DFT results

PSF3 in Pnma
functional: r2SCAN+D3
crystal lattice energy: 34.4 kJ mol⁻¹

TiCrGe in P6̄2m
functional: r2SCAN+rVV10
magnetic moment: 0.57 μ_B/atom

K₂C₂O₅ in C2
functional: r2SCANh
V/N: 14.2 Å³ per atom

Rb₂TeO₄ in I4̄
functional: DFT (r2SCAN)
mass per unit volume: 3.36 g/cc
E_compound − E_competing phases: 104 meV/atom
cohesive energy (E_coh): 3.57 eV per atom

Cs₂Te in Cmcm
functional: hybrid DFT (HSE06)
theoretical E_gap: 2.15 eV
observed: Cs2Te (Pnma): band gap = 3.2 eV (p-type)

Tl₂PdSnSe₄ in I4/mcm, element: Tl
functional: r2SCAN+rVV10, harmonic
one-dimensional root-mean-square displacement of thallium at 298 K from r2SCAN: 0.189 Å

Fe₄Co₈Ge₃Si in Pm3̄m
functional: DFT (r2SCAN)
magnetic moment: 1.50 μ_B/atom

ZrOsSe in F4̄3m
functional: r2SCAN+rVV10
bulk modulus K: 163 GPa